Calculated properties

r2SCAN on HSE06 geometries run on As1 Ga1, Hᵢ, charge 0, spin 1/2, about C3v symmetry, nucleus: As with 4 Ga at 2.43 to 2.45 Å, 4.58 Å from the atom with the most spin, mean of 3 alike (remark: this charge is never the stable one) finished: quadrupole coupling constant e²qQ/h of ⁷⁵As = -13.4 MHz, N↑ − N↓ in the atom's Voronoi cell = 0.030 electrons